r2SCAN meta-GGA gives LaCoIrGe2 (I-4m2) a logarithmic volume derivative of the magnetic moment of 2.12 and a bulk modulus B of 116 GPa.